DFT results

Task: estimate the r²SCAN+rVV10 result for S7W3 (C2).
Answer: formation energy -0.8 eV per atom